At the DFT (LDA) level, Hf3Sb(0001) surface in P63/mmc (7.7 Å slab) shows a density of states within about 0.2 eV of the Fermi level of 1.087 states/eV per atom.

According to DFT-PBEsol, GeSiO4(010) surface in Cmmm (9.2 Å slab) has an ionization potential of 7.56 eV.

At the DFT-r2SCAN level, a neutral Sb vacancy (V(Sb)) (next to 3 Al and 1 B) in AlBSb2 in R3m (28-atom host supercell) shows a density of states within about 0.4 eV of the Fermi level of 0.186 states/eV per atom.

At the DFT-PBEsol level, Cu3Pt in Pm-3m shows a density of 12.96 g/cm³, a mean distance to the nearest neighbour of 2.595 Å, a lattice constant a of 3.669 Å, a mean distance from Cu to its 12 nearest neighbours of 2.595 Å and a mean distance from Pt to its 12 nearest neighbours of 2.595 Å. As measured, it has a = 3.682 Å (ordered Cu3Au type).

At the DFT-PBE level, Ni2GeSi in Pmn21 shows a volume of 13.0 Å³ per atom.

According to DFT-r2SCAN, RuGe in Pm-3m has a shear modulus (Hill average) of 75.73 GPa, a Young's modulus (Hill average) of 204.9 GPa, an elastic constant C11 of 431.0 GPa, an elastic constant C12 of 132.0 GPa, an elastic constant C44 of 46.25 GPa and a Poisson's ratio (Hill average) of 0.353.

According to rev-vdW-DF2, a neutral Fe vacancy in FeBr3 in R-3 (32-atom cell) has a mean outward shift of the defect site's first shell of neighbours of 0.117 Å and a largest shift of a host atom of 0.282 Å.

According to DFT (LDA), Ga substituting for Pb in tetragonal PbTiO3 in P4mm (25% Ga) has a net spin moment of the cell of 0.969 μB and a largest spin moment on one atom of 0.281 μB.

According to DFT-PBEsol, 4H-Ge(0001) surface (H-terminated 6.6 Å slab) has an ionization potential of 4.59 eV.

At the DFT-PBE level, SrGa2Al2(010) surface in C2/m (6.6 Å slab) (remark: doubtful: it includes the strain energy of another functional's geometry) shows a surface energy of 0.74 J/m².

According to PBEsol+D3(BJ), zinc blende HgS(110) surface (8.3 Å slab) has an ionization potential of 5.67 eV. In experiments on HgS (phase not stated), the ionisation energy is 5.9 eV (photoelectric threshold).

At the rev-vdW-DF2 level, neutral interstitial Se (Se(i)) in PdSe2 in Pbca (Se-rich environment, 24 atoms per supercell) (remark: doubtful: it includes the strain energy of another functional's geometry) shows a formation energy of 3.73 eV.

At the PET-MAD-S 1.6 (machine-learned potential) level, B31 RhGe(100) surface (8.5 Å slab) shows a surface energy of 2.04 J/m².

At the DFT-r2SCAN level, cubic Na3Bi(110) surface (13.4 Å slab) shows a mean distance to the nearest neighbour of 3.183 Å, a distance between the film's outermost nuclei of 11.25 Å and a shortest distance between two atoms of 3.082 Å.

According to DFT-r2SCAN, a neutral As vacancy (V(As)) in ThCr2Si2-type BaPd2As2 (25-atom host supercell) has a density of states within about 0.4 eV of the Fermi level of 0.443 states/eV per atom.

At the PBE+D3(BJ) level, Au3Bi3In2Sn in P3m1 shows a calculated band gap of 0.00 eV.